Calculated properties

(101)-oriented alpha-cristobalite SiO₂ with 4.9 Q3 Si-OH surface sites per nm², band of the antisymmetric Si-O stretch of O bonded to two Si (one mode per cell) at the reacting site before the step O-SiMe3* + SiCl4 → O-SiCl3* + SiMe3Cl (earlier: SiMe3(NMe2) binds at O-H and loses NMe2 as HNMe2), computational cell 1.6 nm² in area by r2SCAN+rVV10 → average bond length for the stretching mode 1.626 Å, bond-parallel Cartesian force constant k∥ between the two bonded atoms 25.6 eV/Å²
amorphous InGaZnO4 with 6.9 OH per nm², band of the O-C stretch of CH bonded to two C and O (mixed with the C-C stretch of CH3 bonded to C; one mode per cell) at the reacting site before the step O-AlMe(OiPr)* + H2O → O-Al(OH)(OiPr)* + CH4 (earlier: AlMe2(OiPr) monomer binds at O-H and loses Me as CH4), 1.2 nm² cell by r2SCAN+rVV10 (remark: one small patch, and a learned potential made the glass) → average bond length for the stretching mode 1.456 Å, bond-parallel Cartesian force constant k∥ between the two bonded atoms 14.2 eV/Å², proportion of the band due to the named motion 50 %
OH/H-terminated Si(100)-(2×1) (one of each per dimer, all OH on the same side of the dimer row), band of the Si-O stretch of OH bonded to Si (3 modes per cell) at the reacting site before the step O-H* + HfCl4 → O-HfCl3* + HCl, computational cell 1.2 nm² in area by rev-vdW-DF2 → average bond length for the stretching mode 1.685 Å
OH-covered monoclinic HfO₂(-111) (2.3 terminal OH nm⁻², 2.3 bridging OH nm⁻²), band of the Hf-O stretch of O bonded to Hf and Mo (mixed with the Hf-O stretch of OH bonded to three Hf; the lower in wavenumber of 2 such; one mode per cell) at the reacting site after the step O-H* + O-MoO2Cl* → (O)2MoO2* + HCl (earlier: MoO2Cl2 binds at O-H and loses Cl as HCl), computational cell 1.3 nm² in area by PBEsol (remark: other bonds also changed, which the equation doesn't show; the product may have lower forms) → average bond length for the stretching mode 2.115 Å